Calculations on TaCd (Cmme) with HSE06 yield a density of states within about 0.2 eV of the Fermi energy of 0.330 states/eV per atom and an average band velocity magnitude at EF of 7.045 10⁵ m/s. With v2-sregTM, we obtain for Pt4CoAl5 (P4/mmm, no. 123) (under +4.5% shear between [001] and [100]) a density of states within about 0.2 eV of the Fermi energy of 0.334 states/eV per atom, a spin polarization ratio near the Fermi energy of 8.07 % and a largest on-site spin moment of 0.869 μB. With LDA, we obtain for CoAl2 (Fm-3m, no. 225) a density of states within about 0.2 eV of the Fermi energy of 0.608 states/eV per atom, an average band velocity magnitude at EF of 5.828 10⁵ m/s, a G_VRH of 55.35 GPa, a polycrystalline Young's modulus (Hill) of 145.8 GPa, an elastic modulus C11 of 216.3 GPa and an elastic modulus C12 of 90.55 GPa. Calculations on Y2C electride (under +5.4% shear between [0001] and [11-20]) with r2SCAN yield a density of states within about 0.2 eV of the Fermi energy of 0.750 states/eV per atom, an average band velocity magnitude at EF of 2.258 10⁵ m/s, an energy relative to the unstrained structure of 3.017 meV atom⁻¹ and a shear stress τ of 0.739 GPa. With r2SCAN, we obtain for Sr6In2O (Fm-3m, no. 225) (-1% [111] uniaxial strain) a density of states within about 0.2 eV of the Fermi energy of 1.121 states/eV per atom, an energy relative to the unstrained structure of 0.542 meV atom⁻¹ and a uniaxial tensile stress (negative in compression) of -0.531 GPa. With r²SCAN+D3(BJ), we obtain for Ti2PtSe6 (C2/m) (at 6 GPa) a density of states within about 0.2 eV of the Fermi energy of 0.132 states/eV per atom. Calculations on Ti5Nb (Amm2, no. 38) with vdW-DF-C09 yield a density of states within about 0.2 eV of the Fermi energy of 1.325 states/eV per atom. With r2SCAN, we obtain for alpha-NiS (P63/mmc, no. 194) a density of states within about 0.2 eV of the Fermi energy of 0.642 states/eV per atom.